First-principles data

## ZnIn2S2Se2 (C2, monoclinic)
LAK results
calculated lowest direct bandgap: 2.021 eV